We ran PBEsol on the point defect W_As in tetragonal ADA (H6AsNO4) (substituted fraction x = 1/4) (remark: doubtful: it relaxed to a cell whose proportions differ from the given one's by over 8%) and found that its substitutional energy is -1.18 eV.
We ran PBEsol on Zn2SnAs3 (space group Cc) (remark: without LO-TO splitting) and found that its top zone-centre optical mode is 229 cm^-1.
When the Y6C2NTe3(010) surface (space group #12) (film 16.9 angstroms in thickness) is calculated with SOGGA, the calculated bandgap energy is 0.00 eV.
We ran mBEEF on W substituting for Mo in Mo6GaSi (space group Pm-3) (1 in 24) (remark: doubtful: it includes the strain energy of another functional's geometry) and found that its substitutional energy is 0.30 eV.
We ran r²SCAN on the Ca3VN3(001) surface (space group #63) (film 5.0 angstroms in thickness) and found that its CBM depth below vacuum is 1.88 eV.
We ran PBEsol on ordered In0.8Ga0.2Te0.6Se0.4 (space group #160) and found that its formation energy from the elements is -0.32 eV per atom.
When the point defect O_i^× in Mg3Zn4O7 (space group #5) (28-atom supercell, referenced to the pure elements) is calculated with BEEF-vdW (remark: doubtful: it includes the strain energy of another functional's geometry), the ΔEf is 1.97 eV.
We ran HISS+SOC on the SrGaP(110) surface (space group #62) (film 7.7 angstroms in thickness) and found that its calculated direct band gap is 0.383 eV.
We ran OFR2 on B2NP (space group #160) (remark: doubtful: it includes the strain energy of another functional's geometry) and found that its formation energy from the elements is -0.41 eV per atom.
When a (100) film of CaRuCuSi2 (about 8 Å thick) is calculated with PBEsol, the electronic density of states near the Fermi level (within about 0.2 eV) is 0.629 states/eV per atom.
When the point defect Fr_Tl^× in Fr4TlF5 (space group #79) (40-atom supercell, referenced to the pure elements) is calculated with LDA (remark: doubtful: it includes the strain energy of another functional's geometry), the ΔEf is -2.16 eV.
When the TaFe4Al3(110) surface (space group #123) (film 6.2 angstroms in thickness) is calculated with r²SCAN, the WF is 4.72 eV.
We ran r²SCAN on Mo substituting for Nb (site 2 of 2) in Ta2Nb3CN4 (space group P-6m2) (1 in 12) and found that its substitutional energy is 1.23 eV.
We ran r²SCAN on the FrCuAs(010) surface (space group #12) (film 4.1 angstroms in thickness) and found that its surface energy is 0.60 J m-2.
We ran rVV10 on a sheet of SnAu2F8 (space group #2) (1L) (remark: doubtful) and found that its mh* (harmonic average over directions) is 6.909 m_e.
When the CuPS(010) surface (space group #62) (film 7.1 angstroms in thickness) is calculated with HSE06, the calculated direct band gap is 0.202 eV.
When SrLa2Cu6 (space group P6/mmm) is calculated with BEEF-vdW, the electronic density of states near the Fermi level (within about 0.2 eV) is 0.664 states/eV per atom.
When the HfNbTi3C5(110) surface (space group #107) (film 4.4 angstroms in thickness) is calculated with PBEsol, the surface energy is 1.97 J m-2.
We ran r²SCAN on the (100) surface of BaCu2GaS4 (space group I-42m) (15.8 Å film) (remark: doubtful: the cell's symmetry or starting geometry may have kept it from a lower structure) and found that its slab thickness d between the centres of the outermost atoms is 15.34 Å.
We ran r²SCAN on CsNi2F6 (space group I41/amd) and found that its cell length a is 7.152 Å and its lattice parameter c is 10.11 Å.
We ran LDA on the CaMgCu(100) surface (space group #129) (film 16.9 angstroms in thickness) (remark: doubtful: it includes the strain energy of another functional's geometry) and found that its surface energy is 0.85 J m-2.
When the point defect Y_La in orthorhombic LaInO3 (substituted fraction x = 1/8) is calculated with PBEsol, the calculated largest spacing between adjacent energy levels near the Fermi level is 2.841 eV and the calculated HOMO-LUMO energy gap ΔEHL is 2.841 eV.
When the point defect Cu_Au in Sr8RhAu2 (space group #12) (substituted fraction x = 1/6) is calculated with r²SCAN, the electronic density of states near the Fermi level (within about 0.4 eV) is 0.669 states/eV per atom.
When the point defect H_i^× in Mg8Rh2Au (space group #2) (33-atom supercell, referenced to the pure elements) is calculated with PET-OMat-S (machine-learned potential), the ΔEf is -0.21 eV.
When the point defect Ti_Sc (14-fold site) in Mg4Sc3Ag (space group #123) (substituted fraction x = 1/12) is calculated with r²SCAN (remark: doubtful: the cells may be in different spin or electronic states, so their differences needn't come from the stated change), the cell length a is 3.445 Å, the lattice parameter c is 14.64 Å, the mean distance between the dopant and its 14 nearest neighbours is 3.250 Å and the ΔV/V (per-atom volumes) is -0.947 %.
We ran r²SCAN on the Cu2ZrSSeTe(001) surface (space group #12) (film 14.0 angstroms in thickness) and found that its calculated direct band gap is 0.339 eV.
When the point defect Vac_Pt^× in CaPdPtGe2 (space group #119) (calculated in a cell of 25 atoms) is calculated with PBEsol, the electronic density of states near the Fermi level (within about 0.4 eV) is 0.494 states/eV per atom.
When a neutral Sb vacancy (site 4 of 5) in In3Ga4As2Sb5 (space group P1) (28-atom cell, from the pure elements) is calculated with HSE06 (remark: doubtful: it includes the strain energy of another functional's geometry), the ΔEf is 2.88 eV.
We ran r2SCAN+D3(BJ) on the point defect P_C in Ti4SiC2S (space group #187) (substituted fraction x = 1/8) and found that its substitutional energy is 1.06 eV.
When the Ca2Pd2Ga(010) surface (space group #15) (film 11.3 angstroms in thickness) is calculated with r²SCAN, the electronic density of states near the Fermi level (within about 0.2 eV) is 0.466 states/eV per atom.
When Sc4ZnS2 (space group #11) is calculated with r²SCAN, the electronic density of states near the Fermi level (within about 0.4 eV) is 0.612 states/eV per atom.
We ran rev-vdW-DF2 on CsHgTlCl6 (space group P312) and found that its electron band mass is 0.81 m_e.